According to PET-OMat-S+D3(BJ) (machine-learned potential), orthorhombic antimony(III) sulfide has a lowest optical-branch frequency at the BZ center (negative for an imaginary mode) of 27.51 cm⁻¹. At the r2SCAN level, Sc₂S (P4/nmm, #129) (under biaxial strain of +0.75% in the (100) plane) shows a cell volume per atom of 20.7 Å³/atom. According to r2SCAN+rVV10, Au₂Cu (C2/m, #12) has an electronic density of states near the Fermi level (within about 0.4 eV) of 0.281 states/eV per atom. At the rVV10 level, Mg₃Zr₂ (R3̄m, #166) (under biaxial strain of +3% in the (0001) plane) shows an electronic density of states near the Fermi level (within about 0.2 eV) of 0.679 states/eV per atom, an energy difference ΔE with respect to the unstrained lattice of 14.91 meV atom⁻¹ and an average in-plane stress (tensile positive) of 3.361 GPa. According to PBEsol, ZrPd3B (Pm-3m) (remark: without LO-TO splitting) has a highest-frequency Γ mode without LO–TO splitting of 511 cm⁻¹. At the HISS level, BaSr3SiGe3 (Pmm2) shows a calculated band gap E_g of 0.00 eV. At the r2SCAN+D3(BJ) level, KHS (potassium bisulfide) (P2₁/m, #11) shows a static ε_r of 5.5. At the r2SCAN level, AgCuAl₄ (P4/mmm, #123) (at the lattice parameters of AgCuGa₄) shows a mean nearest-neighbour (NN) spacing of 2.519 Å and an average of the 9 shortest interatomic distances from the Al site of 2.744 Å.